According to DFT-r2SCAN, Ga4PAs3 (space group Amm2) (-1.5% biaxial strain in the (001) plane) (remark: without LO-TO splitting) has a highest Γ-point phonon frequency of 353 1/cm.